Relaxed structures from a DFT study of interstitial C near the interface of nitrided SiO2 on the polar faces of 4H-SiC

They can include metastable forms and reference structures, such as a clean host or a free molecule. Learned potentials proposed many of the starting structures, and made any amorphous part.

A periodic cell (C84H3N13O62Si122), relaxed in r2SCAN:
284
Lattice="11.0972 0 0 -0.4268 11.089 0 -0.4669 -0.38 26.8402" pbc="T T T"
C 8.002 0.726 0.568
C 3.302 7.295 0.696
C 0.222 7.964 0.682
C 2.044 2.09 0.756
C 10.153 2.958 0.815
C 6.355 6.527 0.75
N 5.017 1.392 0.932
C 1.231 5.074 0.876
N 8.387 8.801 0.885
N 5.418 9.581 0.867
N 10.557 10.989 0.903
N 7.109 3.62 0.972
N 4.206 4.298 0.978
N 9.263 5.837 1.003
N 2.462 10.266 0.954
Si 9.747 1.153 1.323
Si 5.041 7.865 1.278
Si 2.007 8.563 1.327
Si 10.058 9.304 1.294
Si 7.117 10.022 1.257
Si 1.59 0.341 1.371
Si 6.692 1.918 1.361
Si 3.775 2.606 1.382
Si 8.791 4.15 1.434
Si 5.856 4.79 1.435
Si 2.958 5.527 1.435
Si 8.061 7.089 1.399
Si 4.152 10.772 1.368
Si 0.78 3.354 1.452
Si -0.146 6.264 1.465
C 9.694 1.145 3.22
C 6.718 1.868 3.248
C 5.003 7.782 3.194
C 2.001 8.504 3.225
C 10.134 9.249 3.207
C 7.137 10.039 3.184
C 1.586 0.388 3.256
C 3.725 2.602 3.27
C 0.754 3.346 3.309
C 8.839 4.099 3.299
C 5.865 4.838 3.301
C 2.892 5.572 3.299
C -0.112 6.298 3.315
C 7.988 7.067 3.273
C 4.152 10.743 3.252
Si 8.845 10.495 3.844
Si 6.284 0.149 3.878
Si 3.296 0.878 3.894
Si 0.308 1.614 3.891
Si 8.415 2.363 3.891
Si 5.436 3.1 3.904
Si 2.463 3.838 3.921
Si 10.553 4.572 3.925
Si 7.564 5.338 3.919
Si 4.592 6.072 3.904
Si 1.598 6.795 3.906
Si 9.696 7.548 3.901
Si 6.707 8.306 3.856
Si 3.718 9.014 3.86
Si 0.73 9.746 3.871
C 8.838 10.484 5.749
C 6.278 0.142 5.777
C 3.292 0.877 5.785
C 0.302 1.611 5.778
C 8.414 2.356 5.781
C 5.435 3.098 5.788
C 2.451 3.839 5.799
C 10.549 4.574 5.8
C 7.559 5.329 5.798
C 4.583 6.067 5.789
C 1.589 6.794 5.793
C 9.689 7.541 5.786
C 6.696 8.287 5.763
C 3.713 9.007 5.766
C 0.729 9.739 5.767
Si 1.583 0.373 6.392
Si 9.69 1.113 6.388
Si 6.708 1.863 6.411
Si 3.73 2.604 6.408
Si 0.736 3.339 6.404
Si 8.833 4.088 6.401
Si 5.853 4.828 6.416
Si 2.878 5.567 6.41
Si -0.127 6.308 6.404
Si 7.979 7.054 6.41
Si 4.995 7.788 6.409
Si 2.009 8.516 6.414
Si 10.118 9.261 6.402
Si 7.129 10.002 6.398
Si 4.143 10.732 6.405
C 1.579 0.365 8.27
C 9.684 1.104 8.265
C 6.702 1.862 8.299
C 3.729 2.603 8.284
C 0.732 3.337 8.281
C 8.822 4.089 8.271
C 5.843 4.821 8.303
C 2.874 5.563 8.287
C -0.137 6.309 8.278
C 7.975 7.044 8.301
C 4.988 7.777 8.299
C 2.002 8.511 8.31
C 10.114 9.26 8.294
C 7.121 9.994 8.291
C 4.135 10.727 8.3
Si -0.123 -0.106 8.922
Si 7.98 0.628 8.925
Si 4.992 1.365 8.931
Si 2.029 2.079 8.878
Si 10.088 2.838 8.856
Si 7.125 3.592 8.928
Si 4.139 4.326 8.941
Si 1.16 5.094 8.88
Si 9.262 5.804 8.921
Si 6.265 6.545 8.934
Si 3.283 7.278 8.947
Si 0.286 8.022 8.939
Si 8.405 8.771 8.927
Si 5.413 9.493 8.935
Si 2.424 10.235 8.943
C 2.034 2.064 10.737
C 10.076 2.833 10.703
C 1.157 5.101 10.74
C -0.122 -0.1 10.825
C 7.976 0.629 10.82
C 4.981 1.362 10.825
C 7.126 3.593 10.822
C 4.135 4.323 10.849
C 9.261 5.797 10.82
C 6.26 6.538 10.828
C 0.268 8.014 10.845
C 8.4 8.773 10.818
C 5.399 9.478 10.833
C 3.269 7.265 10.852
C 2.412 10.226 10.851
Si 0.722 3.33 11.142
Si 9.697 1.142 11.423
Si 6.687 1.868 11.434
Si 8.855 4.06 11.425
Si 7.973 7.039 11.419
Si 7.103 9.992 11.439
Si 1.576 0.391 11.486
Si 3.692 2.594 11.455
Si 5.851 4.815 11.474
Si 2.834 5.536 11.484
Si -0.129 6.27 11.47
Si 4.973 7.745 11.486
Si 1.974 8.491 11.472
Si 10.102 9.276 11.459
Si 4.126 10.721 11.45
C 0.721 3.32 12.866
C 9.708 1.169 13.318
C 6.666 1.875 13.303
C 8.887 4.043 13.34
C 7.973 7.039 13.279
C 7.085 9.997 13.32
C 4.117 10.705 13.339
C 3.67 2.601 13.365
C 5.883 4.818 13.392
C 2.809 5.496 13.424
C -0.137 6.241 13.417
C 4.951 7.712 13.412
C 1.953 8.479 13.352
C 10.086 9.302 13.366
C 1.571 0.409 13.47
Si 6.233 0.15 13.935
Si 0.34 1.83 13.886
Si 8.388 2.355 13.915
Si 2.196 3.727 13.885
Si -0.389 4.374 13.886
Si 7.642 5.314 13.911
Si 9.655 7.555 13.911
Si 3.667 8.977 13.918
Si 8.774 10.553 13.918
Si 3.308 0.876 13.992
Si 5.401 3.113 13.991
Si 6.684 8.253 13.96
Si 0.696 9.737 14.035
Si 4.533 5.95 14.06
Si 1.552 6.731 14.07
C 0.716 3.29 15.186
H 6.707 8.247 15.441
O 7.931 5.409 15.527
O 3.467 8.948 15.542
O 8.486 10.768 15.531
O 3.591 0.947 15.621
O 8.351 2.208 15.558
N 9.479 7.711 15.611
N 6.26 0.402 15.68
O 4.522 5.654 15.704
N 5.335 3.079 15.756
N 0.706 9.421 15.774
N 1.618 6.809 15.853
Si 7.877 0.769 16.18
Si 5.008 1.439 16.29
H 0.697 3.266 16.275
Si 2.105 8.457 16.275
Si 8.973 6.276 16.411
Si 10.426 8.744 16.595
Si 4.972 4.465 16.744
O 10.36 5.432 16.697
Si 0.593 6.279 17.166
O 9.555 9.702 17.543
O 6.088 5.135 17.724
O 8.216 6.716 17.738
O -0.016 7.715 17.688
O 7.862 0.889 17.763
O 3.872 3.883 17.841
O 2.546 8.5 17.808
O 4.837 1.465 17.907
Si 6.884 6.289 18.531
O 0.346 0.462 18.591
O 1.188 5.687 18.574
O 5.989 7.623 18.733
Si 3.941 2.537 18.762
O 2.464 1.924 19.025
Si 9.973 10.336 18.961
Si 7.644 0.36 19.267
O 6.081 10.285 19.32
Si 2.478 8.822 19.371
Si 1.645 0.643 19.53
O 2.084 10.373 19.556
O 9.094 -0.179 19.711
Si 5.564 8.797 19.761
O 7.446 5.719 19.926
Si 0.673 6.334 20.012
O 3.966 8.704 19.971
O 10.173 5.99 20.071
O 1.393 7.825 20.064
O 7.378 1.656 20.188
O 4.595 2.759 20.217
C 10.189 9.003 20.287
Si 8.811 5.425 20.746
O 8.902 3.8 20.898
O 1.107 0.775 21.068
O 6.219 8.467 21.192
Si 7.879 2.643 21.38
O 1.238 5.672 21.388
O -0.427 9.333 21.451
Si 5.083 2.584 21.743
O 6.508 3.336 21.92
Si 0.24 10.713 22.108
O 5.368 1.041 22.181
O 8.601 6.081 22.202
O 7.782 10.349 22.174
Si 6.697 9.205 22.529
O 8.596 1.789 22.559
O 3.931 3.106 22.736
O 1.481 10.125 22.924
O 10.601 0.183 23.039
Si 1.313 5.817 22.992
Si 9.004 0.319 23.094
O 5.465 9.875 23.332
O 2.355 6.969 23.445
Si 7.767 6.566 23.476
O 7.382 8.119 23.458
Si 5.367 0.28 23.61
O 1.843 4.416 23.573
O 6.425 5.674 23.654
O -0.083 6.161 23.717
Si 3.188 3.678 24.043
O 3.874 0.25 24.154
Si 2.171 10.41 24.353
O 8.597 -0.029 24.636
O 4.618 7.307 24.669
O 6.214 1.006 24.79
O 4.235 4.671 24.765
Si 5.33 5.854 24.816
O 8.654 6.486 24.805
Si 3.024 7.51 24.805
O 2.621 9.039 25.037
O 2.658 2.562 25.086
Si 10.16 6.062 25.088
O -0.013 2.162 25.234
O 1.573 0.142 25.271
O 8.34 2.384 25.356
O 10.059 4.481 25.47
Si 7.641 0.906 25.559
Si 1.456 1.688 25.739
Si 9.789 2.933 25.842
O 2.567 6.66 26.119
O -0.269 7.169 26.109
O 6.149 5.867 26.202
H 0.814 4.691 26.627

A periodic cell (C84H3N13O62Si122), relaxed in r2SCAN:
284
Lattice="11.0972 0 0 -0.4268 11.089 0 -0.4669 -0.38 26.8402" pbc="T T T"
C 7.98 0.695 0.535
C 2.015 2.057 0.716
C 3.269 7.283 0.729
C 0.198 7.942 0.667
C 10.117 2.944 0.79
C 6.328 6.51 0.79
N 4.997 1.375 0.924
C 1.207 5.055 0.866
N 8.365 8.781 0.888
N 5.395 9.563 0.874
N 10.536 10.969 0.896
N 7.084 3.607 0.977
N 4.185 4.284 0.984
N 9.238 5.821 1.006
N 2.44 10.248 0.951
Si 9.72 1.135 1.303
Si 6.674 1.899 1.347
Si 5.016 7.851 1.295
Si 1.981 8.55 1.344
Si 10.038 9.285 1.288
Si 7.095 10.004 1.255
Si 1.568 0.323 1.364
Si 3.749 2.586 1.365
Si 0.752 3.331 1.424
Si 8.766 4.134 1.433
Si 2.933 5.51 1.442
Si 8.041 7.073 1.413
Si 4.13 10.756 1.366
Si 5.833 4.772 1.456
Si -0.168 6.247 1.458
C 9.677 1.133 3.21
C 6.704 1.853 3.241
C 4.986 7.772 3.208
C 1.982 8.498 3.238
C 10.12 9.237 3.207
C 7.123 10.027 3.186
C 1.57 0.378 3.253
C 3.706 2.588 3.262
C 0.738 3.333 3.292
C 8.824 4.087 3.3
C 5.848 4.823 3.316
C 2.874 5.56 3.305
C -0.126 6.288 3.312
C 7.975 7.056 3.285
C 4.135 10.732 3.254
Si 8.832 10.486 3.843
Si 6.271 0.138 3.879
Si 3.28 0.868 3.894
Si 0.292 1.604 3.885
Si 8.401 2.352 3.889
Si 5.42 3.084 3.903
Si 2.446 3.825 3.917
Si 10.541 4.562 3.921
Si 7.551 5.327 3.927
Si 4.576 6.061 3.913
Si 1.583 6.785 3.911
Si 9.685 7.538 3.906
Si 6.694 8.296 3.864
Si 3.703 9.005 3.869
Si 0.713 9.739 3.877
C 6.274 0.137 5.782
C 3.286 0.873 5.789
C 0.296 1.608 5.777
C 8.409 2.351 5.784
C 5.429 3.091 5.792
C 2.444 3.833 5.799
C 10.545 4.571 5.801
C 7.555 5.325 5.807
C 4.577 6.063 5.799
C 1.583 6.791 5.801
C 9.685 7.538 5.794
C 6.692 8.282 5.773
C 3.707 9.004 5.777
C 0.721 9.737 5.775
C 8.833 10.48 5.752
Si 1.577 0.371 6.398
Si 9.687 1.11 6.393
Si 6.705 1.859 6.415
Si 3.724 2.6 6.411
Si 0.732 3.336 6.407
Si 8.831 4.085 6.407
Si 5.849 4.824 6.423
Si 2.872 5.563 6.417
Si -0.132 6.305 6.412
Si 7.977 7.051 6.42
Si 4.992 7.784 6.419
Si 2.003 8.514 6.422
Si 10.113 9.258 6.412
Si 7.127 9.999 6.405
Si 4.139 10.73 6.411
C 1.583 0.368 8.279
C 9.69 1.105 8.274
C 6.708 1.864 8.305
C 3.732 2.607 8.289
C 0.735 3.34 8.287
C 8.829 4.092 8.281
C 5.849 4.825 8.312
C 2.877 5.565 8.296
C -0.134 6.313 8.289
C 7.982 7.048 8.315
C 4.994 7.78 8.312
C 2.004 8.515 8.322
C 10.117 9.261 8.308
C 7.128 9.996 8.302
C 4.141 10.73 8.308
Si -0.117 -0.106 8.937
Si 7.987 0.63 8.934
Si 4.998 1.371 8.935
Si 2.034 2.083 8.885
Si 10.095 2.839 8.865
Si 7.132 3.596 8.935
Si 4.146 4.331 8.949
Si 1.162 5.099 8.891
Si 9.269 5.81 8.937
Si 6.275 6.55 8.948
Si 8.412 8.774 8.946
Si 5.422 9.499 8.946
Si 3.288 7.284 8.955
Si 0.291 8.025 8.955
Si 2.431 10.241 8.951
C 2.046 2.074 10.745
C 10.091 2.838 10.714
C -0.107 -0.099 10.846
C 7.992 0.636 10.832
C 4.997 1.376 10.827
C 7.143 3.602 10.83
C 1.164 5.114 10.752
C 9.277 5.809 10.843
C 6.282 6.551 10.848
C 8.415 8.78 10.845
C 5.418 9.492 10.847
C 4.152 4.336 10.86
C 3.282 7.279 10.861
C 0.281 8.024 10.867
C 2.429 10.239 10.862
Si 0.735 3.34 11.151
Si 9.714 1.146 11.437
Si 6.703 1.877 11.44
Si 8.872 4.069 11.434
Si 1.593 0.401 11.499
Si 3.706 2.606 11.458
Si 5.875 4.828 11.488
Si 2.844 5.549 11.484
Si -0.116 6.285 11.504
Si 7.995 7.051 11.46
Si 4.99 7.76 11.492
Si 1.989 8.508 11.485
Si 10.116 9.278 11.493
Si 7.122 10.004 11.465
Si 4.148 10.739 11.457
C 0.741 3.335 12.875
C 9.733 1.174 13.334
C 6.691 1.889 13.308
C 8.917 4.054 13.342
C 8.005 7.06 13.336
C 4.151 10.734 13.344
C 3.691 2.617 13.365
C 5.921 4.839 13.412
C 2.824 5.516 13.412
C 4.971 7.734 13.414
C 1.975 8.511 13.367
C 10.104 9.305 13.414
C 7.114 10.014 13.357
C 1.597 0.426 13.487
C -0.114 6.266 13.475
Si 0.366 1.845 13.899
Si 8.416 2.369 13.91
Si 2.219 3.746 13.886
Si -0.361 4.388 13.904
Si 3.696 9.011 13.911
Si 6.267 0.171 13.963
Si 3.339 0.895 14.007
Si 5.424 3.127 13.979
Si 7.697 5.327 13.955
Si 4.546 5.971 14.035
Si 9.677 7.576 14.018
Si 6.699 8.268 13.989
Si 8.808 10.563 13.96
Si 1.596 6.769 14.087
Si 0.71 9.762 14.066
C 0.744 3.298 15.197
O 8.4 2.227 15.547
H 6.704 8.26 15.471
O 3.515 9.038 15.532
O 3.642 0.961 15.635
O 8.111 5.4 15.556
O 8.566 10.764 15.595
N 6.322 0.432 15.717
N 5.35 3.094 15.732
O 4.479 5.674 15.665
N 9.528 7.724 15.758
N 0.718 9.474 15.811
N 1.732 6.895 15.859
Si 7.95 0.8 16.202
Si 5.054 1.468 16.306
H 0.729 3.272 16.285
Si 2.16 8.564 16.282
Si 9.125 6.217 16.518
Si 4.971 4.489 16.674
Si -0.596 8.775 16.733
O 10.566 5.449 16.783
Si 0.791 6.332 17.198
O 6.147 5.177 17.529
O 8.028 0.995 17.773
O 3.929 3.971 17.834
O 0.155 7.737 17.752
O 2.603 8.725 17.802
O 4.895 1.547 17.924
O 8.388 6.393 17.936
O 9.728 9.652 17.859
Si 6.862 6.236 18.483
O 6.189 7.705 18.505
O 1.546 5.817 18.57
O 0.536 0.481 18.697
Si 4.024 2.648 18.776
O 2.527 2.108 19.031
O 6.356 10.3 19.216
Si 10.146 10.442 19.206
Si 7.809 0.45 19.267
Si 2.75 9.058 19.353
Si 1.833 0.791 19.612
Si 5.831 8.826 19.615
O 2.406 10.607 19.604
O 9.253 0.013 19.816
O 4.253 8.855 19.822
O 6.917 5.614 19.975
O -0.45 6.394 20.018
Si 1.172 6.534 20.005
C 9.444 6.855 20.148
O 7.364 1.684 20.192
O 4.67 2.882 20.232
O 1.853 7.981 20.163
O -0.239 9.772 20.535
O 8.775 3.875 20.799
Si 8.338 5.458 20.759
O 6.421 8.392 21.05
O 1.347 0.932 21.166
Si 7.89 2.653 21.384
O 1.461 5.738 21.385
Si 5.099 2.62 21.767
Si 0.254 10.672 21.816
O 6.542 3.311 22.022
O 5.337 1.053 22.118
O 7.627 10.413 22.146
O 8.333 5.947 22.29
Si 6.644 9.173 22.434
O 8.707 1.809 22.503
O 10.556 -0.036 22.773
O 3.955 3.15 22.766
O 1.338 9.94 22.774
Si 9.013 0.294 23.002
Si 1.32 5.807 22.998
O 5.289 9.768 23.091
Si 5.283 0.184 23.48
O 2.353 6.93 23.511
O 7.293 8.149 23.465
O 1.777 4.373 23.558
Si 7.622 6.583 23.559
O 6.271 5.717 23.729
O -0.122 6.146 23.66
O 3.759 0.188 23.95
Si 3.136 3.669 24.048
Si 2.038 10.363 24.177
O 8.677 -0.009 24.575
O 6.191 0.79 24.7
O 4.1 4.705 24.831
O 8.607 6.524 24.817
O 4.551 7.354 24.839
Si 5.207 5.87 24.909
Si 2.95 7.541 24.865
Si 10.116 6.055 25.049
O 2.504 9.063 24.99
O 1.479 0.135 25.112
O 2.622 2.525 25.064
O -0.074 2.155 25.204
O 8.259 2.354 25.336
O 9.983 4.472 25.427
Si 7.621 0.836 25.488
Si 1.399 1.649 25.681
Si 9.718 2.917 25.807
O -0.3 7.142 26.089
O 6.099 5.821 26.246
O 2.463 6.696 26.165
H 0.79 4.686 26.616

A periodic cell (C84H3N13O62Si122), relaxed in r2SCAN:
284
Lattice="11.0972 0 0 -0.4268 11.089 0 -0.4669 -0.38 26.8402" pbc="T T T"
C 7.992 0.707 0.557
C 2.034 2.066 0.738
C 3.295 7.288 0.704
C 0.216 7.949 0.695
C 10.138 2.942 0.81
C 6.347 6.514 0.766
N 5.011 1.377 0.934
C 1.223 5.059 0.874
N 8.382 8.786 0.893
N 5.413 9.565 0.873
N 10.551 10.972 0.906
N 7.102 3.607 0.98
N 4.201 4.284 0.982
N 9.258 5.823 1.013
N 2.457 10.249 0.953
Si 9.737 1.136 1.317
Si 5.035 7.852 1.289
Si 2.002 8.55 1.341
Si 10.053 9.289 1.302
Si 7.111 10.008 1.26
Si 1.584 0.325 1.371
Si 6.687 1.902 1.362
Si 3.766 2.589 1.376
Si 0.771 3.335 1.441
Si 8.784 4.135 1.44
Si 5.849 4.776 1.445
Si 2.952 5.514 1.435
Si 8.056 7.076 1.41
Si 4.146 10.757 1.37
Si -0.151 6.25 1.473
C 9.691 1.131 3.221
C 5.001 7.77 3.205
C 2 8.493 3.236
C 10.133 9.236 3.216
C 7.136 10.026 3.191
C 1.585 0.375 3.259
C 6.717 1.854 3.251
C 3.721 2.588 3.269
C 0.753 3.332 3.304
C 8.838 4.085 3.306
C 5.863 4.824 3.31
C 2.89 5.56 3.302
C -0.112 6.284 3.323
C 7.987 7.054 3.284
C 4.15 10.73 3.256
Si 6.284 0.136 3.884
Si 3.295 0.865 3.898
Si 0.307 1.601 3.892
Si 8.414 2.349 3.895
Si 5.434 3.086 3.907
Si 2.462 3.825 3.921
Si 10.554 4.558 3.929
Si 7.564 5.325 3.927
Si 4.591 6.059 3.911
Si 1.599 6.782 3.913
Si 9.697 7.535 3.91
Si 6.707 8.294 3.864
Si 3.718 9.002 3.869
Si 0.729 9.734 3.879
Si 8.845 10.483 3.85
C 6.283 0.131 5.785
C 3.298 0.866 5.792
C 0.307 1.6 5.782
C 8.419 2.344 5.788
C 5.44 3.086 5.794
C 2.456 3.827 5.803
C 10.556 4.562 5.807
C 7.565 5.318 5.807
C 4.588 6.057 5.797
C 1.595 6.784 5.802
C 9.696 7.53 5.796
C 6.702 8.276 5.773
C 3.718 8.997 5.777
C 0.734 9.729 5.777
C 8.843 10.473 5.757
Si 1.589 0.362 6.401
Si 9.697 1.102 6.396
Si 6.714 1.852 6.419
Si 3.735 2.593 6.415
Si 0.743 3.328 6.41
Si 8.84 4.077 6.409
Si 5.859 4.816 6.424
Si 2.884 5.556 6.417
Si -0.12 6.297 6.412
Si 7.986 7.043 6.419
Si 5.002 7.778 6.419
Si 2.015 8.506 6.423
Si 10.124 9.251 6.412
Si 7.136 9.991 6.408
Si 4.149 10.722 6.415
C 1.592 0.355 8.281
C 9.697 1.094 8.275
C 6.714 1.852 8.309
C 3.741 2.594 8.293
C 0.744 3.327 8.29
C 8.835 4.079 8.281
C 5.855 4.811 8.312
C 2.886 5.553 8.296
C -0.125 6.299 8.288
C 7.987 7.036 8.312
C 5 7.77 8.311
C 2.014 8.502 8.322
C 10.126 9.251 8.306
C 7.134 9.986 8.303
C 4.148 10.718 8.313
Si -0.109 -0.115 8.934
Si 7.994 0.619 8.937
Si 5.005 1.357 8.942
Si 2.042 2.069 8.888
Si 10.101 2.828 8.867
Si 7.138 3.583 8.937
Si 4.151 4.317 8.95
Si 1.172 5.085 8.889
Si 9.275 5.795 8.931
Si 6.277 6.537 8.943
Si 8.418 8.763 8.94
Si 5.428 9.486 8.949
Si 3.296 7.27 8.957
Si 0.3 8.013 8.951
Si 2.438 10.226 8.955
C 2.053 2.057 10.748
C 10.095 2.823 10.715
C 1.175 5.093 10.749
C -0.102 -0.109 10.84
C 7.995 0.622 10.836
C 5 1.355 10.838
C 7.144 3.585 10.832
C 9.28 5.788 10.831
C 6.277 6.532 10.837
C 8.419 8.766 10.834
C 4.152 4.316 10.86
C 3.287 7.259 10.865
C 0.287 8.007 10.86
C 5.422 9.474 10.852
C 2.432 10.218 10.868
Si 0.741 3.322 11.152
Si 9.717 1.133 11.439
Si 6.707 1.861 11.448
Si 8.874 4.051 11.434
Si 7.992 7.031 11.43
Si 1.598 0.384 11.501
Si 3.711 2.588 11.467
Si 5.869 4.809 11.48
Si 2.851 5.53 11.495
Si -0.109 6.261 11.481
Si 4.993 7.74 11.498
Si 1.993 8.484 11.488
Si 10.123 9.268 11.475
Si 7.128 9.988 11.464
Si 4.148 10.715 11.469
C 0.745 3.313 12.877
C 9.734 1.159 13.337
C 6.691 1.871 13.318
C 8.911 4.033 13.349
C 7.995 7.032 13.289
C 3.695 2.598 13.378
C 5.906 4.816 13.394
C 2.83 5.493 13.439
C -0.112 6.232 13.429
C 4.976 7.711 13.423
C 1.977 8.474 13.373
C 10.114 9.292 13.386
C 7.12 9.995 13.356
C 4.146 10.701 13.361
C 1.6 0.405 13.489
Si 0.366 1.825 13.901
Si 8.414 2.346 13.931
Si 2.22 3.723 13.898
Si -0.365 4.366 13.896
Si 7.664 5.304 13.916
Si 9.679 7.541 13.92
Si 3.692 8.973 13.939
Si 6.264 0.148 13.961
Si 3.341 0.875 14.014
Si 5.428 3.114 13.999
Si 6.71 8.244 13.98
Si 8.814 10.545 13.953
Si 4.559 5.952 14.062
Si 1.573 6.727 14.094
Si 0.724 9.734 14.052
C 0.741 3.285 15.198
O 7.954 5.387 15.533
H 6.732 8.228 15.46
O 3.644 0.956 15.641
O 8.393 2.192 15.573
N 9.511 7.679 15.619
O 3.491 8.944 15.565
O 8.581 10.759 15.593
N 6.31 0.403 15.707
O 4.557 5.673 15.704
N 5.378 3.096 15.762
N 0.733 9.433 15.798
N 1.633 6.815 15.884
Si 7.927 0.76 16.217
Si 5.061 1.457 16.308
H 0.723 3.263 16.287
Si 2.132 8.46 16.307
Si 9.002 6.244 16.418
Si 10.446 8.741 16.594
Si 5.006 4.488 16.744
O 10.396 5.417 16.714
Si 0.609 6.282 17.201
O 6.1 5.165 17.743
O -0.004 7.725 17.721
O 7.915 0.903 17.799
O 3.893 3.919 17.824
O 8.265 6.644 17.764
O 2.553 8.499 17.843
O 4.905 1.514 17.925
O 8.153 9.344 17.907
C 9.36 9.515 17.927
Si 6.892 6.328 18.538
O 1.163 5.699 18.63
O 6.018 7.683 18.699
O 0.362 0.475 18.819
Si 3.981 2.585 18.757
O 2.504 1.961 18.96
Si 7.623 0.45 19.321
Si 2.511 8.85 19.407
O 6.055 10.379 19.431
Si 9.985 10.479 19.436
O 2.179 10.422 19.545
Si 1.762 0.706 19.614
Si 5.599 8.837 19.762
O 9.062 0.067 19.947
O 7.434 5.808 19.963
O 4.005 8.706 19.988
O 7.308 1.821 20.129
O 10.146 6.225 20.149
Si 0.686 6.393 20.057
O 1.433 7.856 20.118
O 4.582 2.826 20.228
Si 8.802 5.531 20.782
O -0.419 9.823 20.767
O 8.915 3.903 20.916
O 1.395 0.912 21.195
O 6.276 8.434 21.17
Si 7.865 2.738 21.356
O 1.207 5.661 21.41
Si 5.096 2.646 21.747
O 6.504 3.434 21.923
Si 0.223 10.755 21.95
O 5.423 1.108 22.167
O 8.571 6.171 22.239
O 7.709 10.355 22.195
O 8.56 1.825 22.507
Si 6.643 9.199 22.53
O 3.94 3.137 22.75
O 10.563 0.192 22.889
O 1.286 9.96 22.869
Si 8.976 0.35 23.035
Si 1.291 5.801 23.015
O 5.352 9.856 23.242
Si 5.3 0.272 23.546
Si 7.724 6.602 23.524
O 2.341 6.948 23.457
O 7.295 8.145 23.523
O 1.817 4.399 23.593
O 6.407 5.674 23.684
O -0.107 6.151 23.733
O 3.749 0.245 23.922
Si 3.171 3.672 24.055
Si 2.076 10.375 24.225
O 8.608 0.018 24.595
O 4.601 7.307 24.691
O 6.146 0.909 24.792
O 4.201 4.673 24.796
Si 5.303 5.849 24.839
O 8.635 6.521 24.837
Si 3.007 7.525 24.803
O 2.616 9.065 24.971
O 2.647 2.54 25.084
Si 10.133 6.055 25.104
O 1.535 0.131 25.193
O -0.045 2.155 25.227
O 8.281 2.383 25.361
Si 7.602 0.886 25.532
O 10.01 4.471 25.466
Si 1.431 1.662 25.71
Si 9.748 2.917 25.834
O 2.54 6.696 26.127
O -0.276 7.149 26.124
O 6.135 5.858 26.218
H 0.801 4.681 26.624
